Calculated properties

monatomic hydrogen adsorbed on the Si-terminated (112) facet of tetragonal-phase WSi2 after adsorption of 12.1 fluorine atoms per square nanometer, surface cell area 1.24 nm² by rev-vdW-DF2 (remark: the surface itself rearranges; the layer has a lower arrangement that the search missed; the search may have missed a lower arrangement of the layer; may include a further rebuilding of the surface) -> total net Bader charge summed over the adsorbate atoms -0.60 e, ΔΦ (after minus before adsorption) -0.05 eV, highest harmonic wavenumber of the adsorbate 1776 1/cm
SiH3Cl adsorbed on Si-terminated tetragonal MoSi2(112) precovered with 16.9 F per nm², 1.24 nm² cell by rev-vdW-DF2 (remark: the surface itself rearranges; the layer has a lower arrangement that the search missed; may include a further rebuilding of the surface) -> total net Bader charge summed over the adsorbate atoms 0.04 e, ΔΦ (after minus before adsorption) -0.32 eV, highest harmonic wavenumber of the adsorbate 2208 1/cm
SiH(CH3)3 on the (110) surface of molybdenum precovered with 10.7 fluorine atoms per nm², surface cell area 1.12 nm² by rev-vdW-DF2 (remark: the layer rearranges into a higher form than its reference, and a lower one may exist; the layer has a lower arrangement that the search missed) -> total net Bader charge summed over the adsorbate atoms 0.17 e, ΔΦ (after minus before adsorption) -0.54 eV, highest harmonic wavenumber of the adsorbate 3053 1/cm
SiCl4 adsorbed on the Si-terminated Mo3Si(110) surface pre-covered by 16.3 O nm⁻², surface cell area 1.35 nm² by rev-vdW-DF2 (remark: the surface itself rearranges; the layer rearranges into a lower form than its reference; the search may have missed a lower arrangement of the layer; may include a further rebuilding of the surface) -> total net Bader charge summed over the adsorbate atoms 0.03 e, ΔΦ (after minus before adsorption) -0.09 eV, highest harmonic wavenumber of the adsorbate 595 1/cm
atomic F adsorbed on Si-terminated MnP-type RhSi(011) (axes b < a < c) precovered with 15.2 Si per nm², surface cell area 1.58 nm² by rev-vdW-DF2 -> total net Bader charge summed over the adsorbate atoms -0.87 e, ΔΦ (after minus before adsorption) 0.17 eV, highest harmonic wavenumber of the adsorbate 612 1/cm
CH2(ads) on TaSi2(10-12) with Si termination and a precoverage of 15.7 Si/nm², surface cell area 1.53 nm² by rev-vdW-DF2 (remark: the layer has a lower arrangement that the search missed; the layer is metastable) -> total net Bader charge summed over the adsorbate atoms -1.26 e, ΔΦ (after minus before adsorption) -0.14 eV, highest harmonic wavenumber of the adsorbate 3016 1/cm
cyclo[CCH2CH2CHCHCH2CH2CH] coadsorbed with 15.0 preadsorbed O atoms per nm² on Rh(211), surface cell area 1.07 nm² by rev-vdW-DF2 (remark: the surface itself rearranges; the search may have missed a lower arrangement of the layer) -> total net Bader charge summed over the adsorbate atoms 0.27 e, ΔΦ (after minus before adsorption) -1.21 eV, highest harmonic wavenumber of the adsorbate 3064 1/cm
WCl5/GaN(10-10) adsorption system with a bare substrate, coverage 1.01 × 10¹⁴ cm⁻², molecular state by r²SCAN+rVV10 (remark: at best metastable, as a reacted form is lower in r2SCAN+rVV10) -> q_ads (Bader, net) -0.45 e, adsorption-induced vacuum level shift 0.81 eV, absolute net spin population of the adsorbate from Hirshfeld analysis 0.84 μB
Cu(hfac)(vtms) adsorbed on Al-terminated θ-CuAl2(001) precovered with 13.7 H per nm², 1.83 nm² cell, hfac: hexafluoroacetylacetonate, vtms: vinyltrimethylsilane, SiC5H12 by rev-vdW-DF2 (remark: the surface itself rearranges; the layer rearranges into a higher form than its reference, and a lower one may exist; it may split as it lands; may include a further rebuilding of the surface) -> total net Bader charge summed over the adsorbate atoms -2.44 e, ΔΦ (after minus before adsorption) -0.46 eV, highest harmonic wavenumber of the adsorbate 3103 1/cm
CH3CH2O on Ru(0001) with 2.9 preadsorbed CH2CHCH2 per nm², surface cell area 1.02 nm² by rev-vdW-DF2 -> total net Bader charge summed over the adsorbate atoms -0.52 e, ΔΦ (after minus before adsorption) -0.27 eV, highest harmonic wavenumber of the adsorbate 3012 1/cm
H2 adsorbate on the Al3Sc(111) slab with mixed Al–Sc termination and a pre-existing I adlayer of 6.0 atoms/nm², surface cell area 1.16 nm² by rev-vdW-DF2 -> total net Bader charge summed over the adsorbate atoms -0.01 e, ΔΦ (after minus before adsorption) 0.00 eV, highest harmonic wavenumber of the adsorbate 4276 1/cm
RuCl* on CsCl-structured RuSi(110), Ru/Si-terminated, precovered with 14.4 Si nm⁻², surface cell area 0.97 nm² by rev-vdW-DF2 (remark: an adsorbed state may be short-lived) -> total net Bader charge summed over the adsorbate atoms -1.19 e, ΔΦ (after minus before adsorption) 0.29 eV, highest harmonic wavenumber of the adsorbate 244 1/cm